{"compound": "BeHgS2", "space_group": "P-4m2", "system": "In incorporated on the Hg sublattice (InHg), on 1 of 8 sublattice sites", "method": "HSE06", "remark": "doubtful: it includes the strain energy of another functional's geometry", "substitution energy E_sub [eV]": 0.65}
{"compound": "6H-BaRuO3", "space_group": "P63/mmc", "system": "Lu substituting for Ba (site 2 of 2), 1 in 6", "method": "BEEF-vdW", "remark": "doubtful: it includes the strain energy of another functional's geometry", "substitution energy E_sub [eV]": -0.15}
{"compound": "MgLaSn2", "space_group": "I-42m", "system": "Zn substituting for Mg, 1 in 8", "method": "PBEsol", "substitution energy E_sub [eV]": 0.57}
{"compound": "infinite-layer CaCuO2", "system": "Sc incorporated on the Cu sublattice (ScCu), on 1 of 8 sublattice sites", "method": "r2SCAN", "substitution energy E_sub [eV]": -5.07}
{"compound": "NiZn6", "space_group": "Cmcm", "system": "Al incorporated on the Zn sublattice (AlZn) (next to 2 Ni and 7 Zn), on 1 of 24 sublattice sites", "method": "LDA", "remark": "doubtful: it includes the strain energy of another functional's geometry", "substitution energy E_sub [eV]": -0.43}
{"compound": "TiRhP", "space_group": "P31m", "system": "As incorporated on the P sublattice (AsP) (next to 6 Rh and 3 Ti), on 1 of 9 sublattice sites", "method": "r2SCAN", "substitution energy E_sub [eV]": 0.87}
{"compound": "monoclinic zinc tungsten oxide", "system": "As incorporated on the W sublattice (AsW), on 1 of 4 sublattice sites", "method": "LDA", "remark": "doubtful: it includes the strain energy of another functional's geometry", "substitution energy E_sub [eV]": 5.58}
{"compound": "NbIr", "space_group": "P4/mmm", "system": "Ag substituting for Ir, 1 in 16", "method": "PBEsol", "substitution energy E_sub [eV]": 1.48}
{"compound": "Cd2Hg4Se3Te3", "space_group": "Cm", "system": "In incorporated on the Hg sublattice (InHg) (next to 2 Se and 2 Te), on 1 of 12 sublattice sites", "method": "r2SCAN", "remark": "doubtful", "substitution energy E_sub [eV]": -0.43}
{"compound": "La3Ga4Cl", "space_group": "I4/mcm", "system": "Al incorporated on the Ga sublattice (AlGa), on 1 of 16 sublattice sites", "method": "HSE06", "substitution energy E_sub [eV]": 0.36}
{"compound": "ordered In0.25Ga0.75Se", "space_group": "Pmm2", "system": "I incorporated on the Se sublattice (ISe) (site 2 of 4), on 1 of 16 sublattice sites", "method": "r2SCAN+rVV10", "remark": "doubtful: it includes the strain energy of another functional's geometry", "substitution energy E_sub [eV]": 1.46}
{"compound": "In2NP", "space_group": "Cm", "system": "Si incorporated on the P sublattice (SiP) (site 3 of 3), on 1 of 9 sublattice sites", "method": "r2SCAN+D3(BJ)-ATM", "substitution energy E_sub [eV]": 2.03}